Computed values

[SevenNet-l3i5 (machine-learned potential)] GeZr2O6 [C2, No. 5] (remark: doubtful): bulk modulus = 69 GPa
[PET-OMAD-S (machine-learned potential)] Cd3SeTe2 [P3m1, No. 156]: bulk modulus = 43 GPa